Crystal, Symmetry, Case, Method, Remark, Result
rhombohedral ZnInGaO4, No. 160, "As dopant on a Zn site, ordered model, charge +3, no free-carrier scattering, 1e20 defects/cm³, averaged over directions", r2SCAN + T-matrix and Boltzmann transport, "this method missed its lab check on dopants that give free carriers; the defect's scattering is probably a little low; the real, disordered material conducts heat much less well; probably a little high, from the phonon mesh", reduction of the lattice thermal conductivity at 300 K 32 %; added thermal resistivity at 300 K 19 m K/kW
3C-SiC, No. 216, "Cl dopant on a C site, charge +1, no free-carrier scattering, 1e20 defects/cm³", r2SCAN + T-matrix and Boltzmann transport, this method missed its lab check on dopants that give free carriers; the defect's scattering is probably a little low; may not be converged in the phonon mesh, reduction of the lattice thermal conductivity at 300 K 53 %; added thermal resistivity at 300 K 2.3 m K/kW
GaP, -, "Mo dopant on a Ga site, charge -1, no free-carrier scattering, 1e20 defects/cm³", r2SCAN + T-matrix and Boltzmann transport, this method missed its lab check on dopants that give free carriers; the defect's scattering is probably a little low, reduction of the lattice thermal conductivity at 300 K 22 %; added thermal resistivity at 300 K 2.7 m K/kW
cubic diamond (C), -, "H interstitial, neutral, 1 unpaired electron, 1e20 defects/cm³", PBEsol (partly with r2SCAN force constants) + T-matrix and Boltzmann transport, "the same calculation in r2SCAN missed its lab check; leaves out scattering by the defect's spin or reorientation; from a small supercell, whose images affect the defect strongly", reduction of the lattice thermal conductivity at 300 K 48 %; added thermal resistivity at 300 K 0.40 m K/kW
cubic BAs, -, "Cr dopant on a B site, charge +1, 2 unpaired electrons, no free-carrier scattering, 1e20 defects/cm³", r2SCAN + T-matrix and Boltzmann transport, this method missed its lab check on dopants that give free carriers; leaves out scattering by the defect's spin or reorientation, reduction of the lattice thermal conductivity at 300 K 91 %; added thermal resistivity at 300 K 7.2 m K/kW
Si, -, "substitutional S, charge +2, no free-carrier scattering, 1e20 defects/cm³", HSE06 (partly with r2SCAN force constants) + T-matrix and Boltzmann transport, "the same calculation in r2SCAN missed its lab check on dopants that give free carriers; from a small supercell, whose images affect the defect strongly", reduction of the lattice thermal conductivity at 300 K 23 %; added thermal resistivity at 300 K 1.8 m K/kW
ZnO, -, "Fe dopant on a Zn site, charge +1, 5 unpaired electrons, no free-carrier scattering, 1e20 defects/cm³, averaged over directions", HSE06 (partly with r2SCAN force constants) + T-matrix and Boltzmann transport, the same calculation in r2SCAN missed its lab check on dopants that give free carriers; the defect's scattering is probably a little low; leaves out scattering by the defect's spin or reorientation, reduction of the lattice thermal conductivity at 300 K 7.3 %; added thermal resistivity at 300 K 1.5 m K/kW
wurtzite GaN, P63mc, "Ni on Ga's site, neutral, 3 unpaired electrons, 1e20 defects/cm³, averaged over directions", r2SCAN + T-matrix and Boltzmann transport, this method missed its lab check; leaves out scattering by the defect's spin or reorientation, reduction of the lattice thermal conductivity at 300 K 9.0 %; added thermal resistivity at 300 K 0.41 m K/kW
InP, -, "C dopant on an In site, neutral, 1 unpaired electron, C relaxed off the site, 1e20 defects/cm³", HSE06 (partly with r2SCAN force constants) + T-matrix and Boltzmann transport, the same calculation in r2SCAN missed its lab check; leaves out scattering by the defect's spin or reorientation, reduction of the lattice thermal conductivity at 300 K 67 %; added thermal resistivity at 300 K 29 m K/kW
bixbyite In2O3, No. 206, "N dopant on an O site, charge +3, 2 unpaired electrons, N relaxed off the site, no free-carrier scattering, 1e20 defects/cm³", r2SCAN + T-matrix and Boltzmann transport, "this method missed its lab check on dopants that give free carriers; the defect's scattering is probably a little low; leaves out scattering by the defect's spin or reorientation; rough, as an atom is too loosely held to be harmonic", reduction of the lattice thermal conductivity at 300 K 37 %; added thermal resistivity at 300 K 44 m K/kW
zinc-blende AlAs, F-43m, "F on As's site, charge +2, F relaxed off the site, no free-carrier scattering, 1e20 defects/cm³", PBEsol (partly with r2SCAN force constants) + T-matrix and Boltzmann transport, the same calculation in r2SCAN missed its lab check on dopants that give free carriers; the defect's scattering is probably a little low, reduction of the lattice thermal conductivity at 300 K 70 %; added thermal resistivity at 300 K 32 m K/kW
cubic BN, No. 216, "Zr dopant on a B site, charge +1, no free-carrier scattering, 1e20 defects/cm³", PBEsol (partly with r2SCAN force constants) + T-matrix and Boltzmann transport, "the same calculation in r2SCAN missed its lab check on dopants that give free carriers; the defect's scattering is probably a little low; from a small supercell, whose images affect the defect strongly", reduction of the lattice thermal conductivity at 300 K 68 %; added thermal resistivity at 300 K 2.4 m K/kW
zinc-blende GaAs, F-43m, "Zr on Ga's site, charge +1, no free-carrier scattering, 1e20 defects/cm³", PBEsol (partly with r2SCAN force constants) + T-matrix and Boltzmann transport, "the same calculation in r2SCAN missed its lab check on dopants that give free carriers; the defect's scattering is probably a little low; from a small supercell, whose images affect the defect strongly", reduction of the lattice thermal conductivity at 300 K 47 %; added thermal resistivity at 300 K 24 m K/kW
InAs, -, "Mg dopant on an In site, charge -1, no free-carrier scattering, 1e20 defects/cm³", PBEsol (partly with r2SCAN force constants) + T-matrix and Boltzmann transport, the same calculation in r2SCAN missed its lab check on dopants that give free carriers; the defect's scattering is probably a little low; the change in the bonds probably reaches beyond the atoms calculated; the host's gap nearly or wholly closes in this functional, reduction of the lattice thermal conductivity at 300 K 29 %; added thermal resistivity at 300 K 19 m K/kW
α-Ga2O3, No. 167, "Si dopant on a Ga site, charge +1, no free-carrier scattering, 1e20 defects/cm³, averaged over directions", r2SCAN + T-matrix and Boltzmann transport, this method missed its lab check on dopants that give free carriers; the defect's scattering is probably a little low, reduction of the lattice thermal conductivity at 300 K 5.9 %; added thermal resistivity at 300 K 3.9 m K/kW
monoclinic HfO2, -, "Ca dopant on a Hf site, charge -2, no free-carrier scattering, 1e20 defects/cm³, averaged over directions", r2SCAN + T-matrix and Boltzmann transport, this method missed its lab check on dopants that give free carriers; the defect's scattering is probably a little low; the host's anharmonic force constants fit less well than usual, reduction of the lattice thermal conductivity at 300 K 12 %; added thermal resistivity at 300 K 10 m K/kW
β-Si3N4, -, "O interstitial, charge -2, no free-carrier scattering, 1e20 defects/cm³, averaged over directions", PBEsol (partly with r2SCAN force constants) + T-matrix and Boltzmann transport, the same calculation in r2SCAN missed its lab check on dopants that give free carriers; the defect's scattering is probably a little low; this method makes the pure crystal's conductivity far too high; a defect's relative effect may be much too large, reduction of the lattice thermal conductivity at 300 K 44 %
zinc-blende AlP, -, "As dopant on an Al site, neutral, 1e20 defects/cm³", r2SCAN + T-matrix and Boltzmann transport, this method missed its lab check, reduction of the lattice thermal conductivity at 300 K 65 %; added thermal resistivity at 300 K 17 m K/kW
AlN, -, "Fe interstitial, neutral, 2 unpaired electrons, 1e20 defects/cm³, averaged over directions", PBEsol (partly with r2SCAN force constants) + T-matrix and Boltzmann transport, the same calculation in r2SCAN missed its lab check; leaves out scattering by the defect's spin or reorientation, reduction of the lattice thermal conductivity at 300 K 61 %; added thermal resistivity at 300 K 5.0 m K/kW
wurtzite BeO, -, "N dopant on an O site, neutral, 1 unpaired electron, 1e20 defects/cm³, averaged over directions", HSE06 (partly with r2SCAN force constants) + T-matrix and Boltzmann transport, the same calculation in r2SCAN missed its lab check; leaves out scattering by the defect's spin or reorientation, reduction of the lattice thermal conductivity at 300 K 42 %; added thermal resistivity at 300 K 1.9 m K/kW
zinc-blende GeSi, -, "Ca dopant on a Si site, ordered model, neutral, Ca relaxed off the site, 1e20 defects/cm³", HSE06 (partly with r2SCAN force constants) + T-matrix and Boltzmann transport, "the same calculation in r2SCAN missed its lab check; rough, as its electronic state depends on the k-points; the real, disordered material conducts heat much less well; rough, as it relaxed to another structure than r2SCAN's; that move may be an artifact of one k-point; rough, as its distortion may be an artifact of one k-point", reduction of the lattice thermal conductivity at 300 K 81 %; added thermal resistivity at 300 K 33 m K/kW
rutile SnO2, P42/mnm, "P on Sn's site, charge +1, no free-carrier scattering, 1e20 defects/cm³, averaged over directions", HSE06 (partly with r2SCAN force constants) + T-matrix and Boltzmann transport, the same calculation in r2SCAN missed its lab check on dopants that give free carriers; the defect's scattering is probably a little low, reduction of the lattice thermal conductivity at 300 K 24 %; added thermal resistivity at 300 K 6.6 m K/kW
rutile GeO2, No. 136, "S dopant on an O site, neutral, 1e20 defects/cm³, averaged over directions", r2SCAN + T-matrix and Boltzmann transport, this method missed its lab check, reduction of the lattice thermal conductivity at 300 K 22 %; added thermal resistivity at 300 K 5.2 m K/kW
α-Al2O3, -, "Y dopant on an Al site, neutral, 1e20 defects/cm³, averaged over directions", HSE06 (partly with r2SCAN force constants) + T-matrix and Boltzmann transport, the same calculation in r2SCAN missed its lab check, reduction of the lattice thermal conductivity at 300 K 28 %; added thermal resistivity at 300 K 10 m K/kW